Simulation summary

1. single manganese adatom on a bare RuAl(110) surface: rev-vdW-DF2 (remark: the same calculation in r2SCAN+rVV10 missed its lab check on barriers) hopping diffusion barrier in the easiest direction 0.700 eV
2. single Na adatom on the Rh(111) surface: DFT (PBEsol) (remark: the same calculation in r2SCAN+rVV10 missed its lab check on barriers) hopping diffusion barrier in the easiest direction 0.015 eV